{"formula": "CH₂CH₂OH on the cymene-covered Ru(0001) surface (0.6 cymene nm⁻²)", "case": "1.59 nm² cell, cymene: p-cymene", "xc": "rev-vdW-DF2", "remark": "this method missed its lab check on clean surfaces", "formation energy (against CH4(g), H2O(g) and H2(g)) [eV]": 1.37}
{"formula": "CHOH adsorbed on Mo(110) precovered with 1.1 PhMe per nm²", "case": "1.75 nm² cell", "xc": "r²SCAN+rVV10//rev-vdW-DF2", "remark": "the same calculation in rev-vdW-DF2 missed its lab check on clean surfaces", "formation energy (against CH4(g), H2O(g) and H2(g)) [eV]": 1.13}
{"formula": "adsorbed C2 on Al-terminated NiAl(100)", "xc": "optB88-vdW//rev-vdW-DF2", "remark": "the same calculation in rev-vdW-DF2 missed its lab check", "formation energy (against CH4(g) and H2(g)) [eV]": 3.01}
{"formula": "near-interface H interstitial in the nitrided SiO₂/4H-SiC(112̄0) stack", "case": "2.3 Å into the amorphous SiO2 from interface 1, bonded to 1 N at charge +1, bonded to 1 Si at charge -1, Fermi level at the VBM of 4H-SiC, against H2 molecules", "xc": "HISS", "remark": "one site in one model; not checked against measurements", "formation energy (charge 0) [eV]": 2.55}
{"formula": "H atom adsorbed on the mixed Al/Rh-terminated RhAl(110) surface with 7.9 H/nm² preadsorbed", "case": "1.01 nm² cell", "xc": "r²SCAN+rVV10//rev-vdW-DF2", "remark": "the same calculation in rev-vdW-DF2 missed its lab check on clean surfaces", "formation energy (against H2(g)) [eV]": -0.15, "change in adsorption energy from the clean surface (positive if weaker) [eV]": 0.45}
{"formula": "O_i defect in amorphous In-Ga-Zn oxide, cation ratio In:Ga:Zn = 2:1:2", "case": "at a site where it rests at charge 0 as a peroxide ion, with O bonded to Zn at 2.10 Å, In at 2.20 Å, In at 2.23 Å, and O bonded to In at 2.30 Å, In at 2.41 Å, In at 2.44 Å, Fermi level at the conduction band minimum, against ½O2", "xc": "DD-PBE0", "remark": "a learned potential made the glass; not checked against measurements, and a related check on crystals missed; a single hole may be bound too weakly; one site in one model", "formation energy (charge -1) [eV]": 0.34}
{"formula": "interstitial fluorine in amorphous gallium zinc oxide (Ga:Zn = 1:2)", "case": "at a site where it rests at charge -1 as a fluoride ion, with F bonded to Zn at 2.00 Å, Zn at 2.15 Å, Zn at 2.24 Å, Fermi level at the conduction band minimum, against ½F2", "xc": "hybrid DFT (HSE06)", "remark": "a learned potential made the glass; not checked against measurements; one site in one model", "formation energy (charge -1) [eV]": -4.03}
{"formula": "CF2 adsorbed on Rh(100)", "xc": "rev-vdW-DF2", "remark": "this method missed its lab check", "formation energy (against HF(g), CH4(g) and H2(g)) [eV]": 1.66}
{"formula": "SiH₂Cl on the Si-terminated tetragonal MoSi₂(112) surface at an initial Br coverage of 6.5 atoms/nm²", "case": "1.24 nm² cell", "xc": "r²SCAN+rVV10//rev-vdW-DF2", "remark": "the same calculation in rev-vdW-DF2 missed its lab check on clean surfaces; the surface itself rearranges; the layer rearranges into a higher form than its reference, and a lower one may exist; the layer has a lower arrangement that the search missed", "formation energy (against SiH4(g), HCl(g) and H2(g)) [eV]": -0.93}
{"formula": "Al(CH₃) on the Al-terminated (110) surface of γ-TiAl bearing 11.0 C atoms per nm²", "case": "1.37 nm² cell", "xc": "r²SCAN+rVV10//rev-vdW-DF2", "remark": "the same calculation in rev-vdW-DF2 missed its lab check on clean surfaces; the surface itself rearranges; the layer rearranges into a lower form than its reference; may include a further rebuilding of the surface; the slab's lower magnetic state isn't used", "formation energy (against Al(s), CH4(g) and H2(g)) [eV]": -0.97, "change in adsorption energy from the clean surface (positive if weaker) [eV]": -0.64}
{"formula": "an O vacancy near the interface of orthorhombic HfO2(100) on amorphous Al2O3", "case": "4.2 Å into the amorphous Al2O3 from interface 1, at a site bonded to 3 Al, Fermi level at the VBM of orthorhombic HfO2, against O2 molecules", "xc": "HISS", "remark": "one site in one model; not converged with the cell's size; a lower structure may be missing; not checked against measurements", "formation energy (charge +2) [eV]": -1.77}
{"formula": "F on O's site in amorphous Ga-Zn oxide (Ga:Zn = 5:1)", "case": "at an O site originally bonded to Ga at 1.90 Å, Ga at 1.92 Å, Zn at 2.01 Å, Zn at 2.12 Å, Fermi level at the conduction band minimum, against ½F2 and ½O2", "xc": "DFT (r2SCAN)", "remark": "a learned potential made the glass; not checked against measurements; one site in one model; includes a lasting rearrangement of the glass", "formation energy (charge +1) [eV]": -0.62}
{"formula": "BH2 adsorbed on Ir(111) precovered with 2.5 Me-amd per nm²", "case": "1.61 nm² cell, Me-amd: N,N'-dimethylacetamidinate", "xc": "r²SCAN+rVV10//rev-vdW-DF2", "remark": "the same calculation in rev-vdW-DF2 missed its lab check on clean surfaces", "formation energy (against BH3(g) and H2(g)) [eV]": -2.42}
{"formula": "NiCl adsorbed on Ni/Si-terminated NiSi(111) precovered with 5.2 CH3 per nm²", "case": "1.16 nm² cell", "xc": "optB88-vdW//rev-vdW-DF2", "remark": "the same calculation in rev-vdW-DF2 missed its lab check on clean surfaces", "formation energy (against Ni(s), HCl(g) and H2(g)) [eV]": -1.17, "change in adsorption energy from the clean surface (positive if weaker) [eV]": 0.73}
{"formula": "O vacancy in the vicinity of the a-HfO₂/a-La₂O₃ interface", "case": "2.3 Å into the amorphous HfO2 from interface 1, at a site bonded to 3 Hf, Fermi level at the VBM of amorphous La2O3, against O2 molecules", "xc": "HISS", "remark": "one site in one model; not converged with the cell's size; a lower structure may be missing; not checked against measurements", "formation energy (charge +2) [eV]": -1.81}
{"formula": "Ru/Si-terminated CsCl-type RuSi(110) precovered with 12.3 Si per nm², with RuH(PF₃)₂ adsorbed", "case": "0.97 nm² cell", "xc": "optB88-vdW//rev-vdW-DF2", "remark": "the same calculation in rev-vdW-DF2 missed its lab check on clean surfaces; the surface itself rearranges", "formation energy (against Ru(s), HF(g), PH3(g) and H2(g)) [eV]": -5.69, "change in adsorption energy from the clean surface (positive if weaker) [eV]": -0.41}
{"formula": "CHCNH adsorbed on Co/Si-terminated CoSi2(110)", "xc": "RPBE//rev-vdW-DF2", "remark": "the same calculation in rev-vdW-DF2 missed its lab check", "formation energy (against CH4(g), NH3(g) and H2(g)) [eV]": 3.79}
{"formula": "substitutional chlorine impurity (Cl_O) in amorphous In-Ga-Zn-O of composition In:Ga:Zn = 1:1:2", "case": "at an O site originally bonded to Ga at 1.88 Å, Zn at 2.02 Å, Zn at 2.07 Å, Zn at 2.08 Å, Fermi level at the conduction band minimum, against ½Cl2 and ½O2", "xc": "hybrid DFT (HSE06)", "remark": "a learned potential made the glass; not checked against measurements; one site in one model; may include the glass's own relaxation", "formation energy (charge +1) [eV]": 1.47}
{"formula": "RuH₂(PF₃) on the Al/Ru-terminated (110) surface of RuAl", "xc": "rev-vdW-DF2", "remark": "this method missed its lab check; a ligand is bound by another atom than usual; some starts fell apart, so it may be short-lived", "formation energy (against Ru(s), HF(g), PH3(g) and H2(g)) [eV]": -2.56}
{"formula": "indium vacancy near the interface between Al₂O₃ and As-terminated In₀.₅Ga₀.₅As(001)", "case": "8.4 Å into the In0.5Ga0.5As from interface 2, the lower As-terminated (001) face of In0.5Ga0.5As against Al2O3, at a site bonded to 4 As, Fermi level at the VBM of In0.5Ga0.5As, against tetragonal In", "xc": "DFT (r2SCAN)", "remark": "one site in one model; not checked against measurements", "formation energy (charge -2) [eV]": 3.58, "formation energy (charge -3) [eV]": 3.99}
{"formula": "CHCHCCHC on Al/Cu-terminated η2-CuAl(001) (axis setting b < c < a)", "xc": "rev-vdW-DF2", "remark": "this method missed its lab check", "formation energy (against CH4(g) and H2(g)) [eV]": 6.94}
{"formula": "W on Si's site near the interface of SiO2 on Si(001) (model 3)", "case": "1.4 Å into the amorphous SiO2 from interface 2, at a site bonded to 4 O, Fermi level at the VBM of Si, against bcc W and Si", "xc": "HISS", "remark": "one site in one model; includes a wider rearrangement of the stack; a hybrid's energy for a metal is a doubtful reference; not checked against measurements", "formation energy (charge -1) [eV]": 7.44}
{"formula": "SiICH₃ adsorbed on the (010) surface of ScSi with mixed Sc/Si termination (lattice parameters c < a < b)", "xc": "RPBE//rev-vdW-DF2", "remark": "the same calculation in rev-vdW-DF2 missed its lab check; some starts fell apart, so it may be short-lived", "formation energy (against CH4(g), SiH4(g), HI(g) and H2(g)) [eV]": 0.63}
{"formula": "vacancy on the Si site near the interface of HfO₂/SiO₂ on Si₀.₅Ge₀.₅(001) pseudomorphic to Si", "case": "7.4 Å into the Si0.5Ge0.5 from interface 1, the upper (001) face of Si0.5Ge0.5 against SiO2, at a site bonded to 4 Si, Fermi level at the VBM of Si0.5Ge0.5, against Si", "xc": "DFT (r2SCAN)", "remark": "one site in one model; the defect moves or rebonds away from this site; its rebonding leaves an atom further out short of a bond; not converged with the cell's size; not checked against measurements", "formation energy (charge +1) [eV]": 2.76}